Calculated properties

Task: estimate the DFT-r2SCAN result for ScMoGe (P4/nmm).
Answer: volume 17.7 Å³ per atom

Task: estimate the AMSET (r²SCAN's bands fitted to HSE06's, with spin-orbit coupling) result for sulvanite-type NbCu3S4 (temperature: 600, bands: hse06, carriers: electrons, doping: 21).
Answer: AMSET-calculated electron mobility μe at 600 K 45 cm²/Vs, second-best-axis μn at 600 K computed with AMSET 45 cm²/Vs, relative contribution of polar optical phonons to electron scattering in the pure crystal at 600 K 68 %, Fröhlich scattering rate for electrons in the pristine material at 600 K 20.8 per ps, AMSET electron mobility at n = 10²¹ cm⁻³ and 600 K 16 cm²/Vs and electrical conductivity from AMSET at an electron concentration of 10²¹ cm⁻³ and 600 K 2544 S/cm